First-principles data

- IrRh₃Ni (P1̄): r2SCAN quadrupole coupling size (Ir) 53.3 MHz, highest NQR line (Ir) 29.2 MHz
- Ba2IrIn (Cm): r²SCAN+rVV10 quadrupole coupling size (In) 379 MHz, highest NQR line (In) 59.8 MHz
- La5Ni2Au2 (Cmce): r2SCAN quadrupole coupling size (Au) 181 MHz, highest NQR line (Au) 99.6 MHz
- Cs2Au2P2S6 (C2/m): r²SCAN+rVV10 quadrupole coupling size (Au) 714 MHz, highest NQR line (Au) 357 MHz
- AuCo₃Sc₄ (P4/mmm): r2SCAN quadrupole coupling size (Au) 13.8 MHz, highest NQR line (Au) 6.88 MHz
- BiAuSr (P6₃/mmc): r²SCAN+rVV10 quadrupole coupling size (Au) 386 MHz, highest NQR line (Au) 193 MHz
- IrU₃Rb₂O₁₂ (R3̄m): r2SCAN quadrupole coupling size (Ir) 504 MHz, highest NQR line (Ir) 252 MHz
- AuMo₂Ta₃ (P4/mmm): r2SCAN quadrupole coupling size (Au) 206 MHz, highest NQR line (Au) 103 MHz
- HgLi₂GeSe₄ (I4̄2m): r²SCAN+rVV10 quadrupole coupling size (Hg) 94.9 MHz, highest NQR line (Hg) 47.4 MHz
- OsNaH₂Br₈ (C2/m): r²SCAN+rVV10 quadrupole coupling size (Os) 141 MHz, highest NQR line (Os) 76.9 MHz
- TaAuZn2 (P4/mmm): r2SCAN quadrupole coupling size (Au) 100 MHz, highest NQR line (Au) 50.2 MHz
- CsHgSbCl6 (P312): r²SCAN+rVV10 quadrupole coupling size (Hg) 1.51 MHz, highest NQR line (Hg) 0.753 MHz
- PdHg₂Cs₂Cl₈ (C2/m): r²SCAN+rVV10 quadrupole coupling size (Hg) 464 MHz, highest NQR line (Hg) 235 MHz
- AuAg₂Sc (I4̄m2): r2SCAN quadrupole coupling size (Au) 129 MHz, highest NQR line (Au) 64.4 MHz
- Au₂BaGeSe₂S₂ (C2): r²SCAN+rVV10 quadrupole coupling size (Au) 563 MHz, highest NQR line (Au) 282 MHz, field gradient's asymmetry (Ge) 0.86
- Hg₂Ni₂Gd₃ (Cmmm): r2SCAN quadrupole coupling size (Hg) 116 MHz, highest NQR line (Hg) 58.7 MHz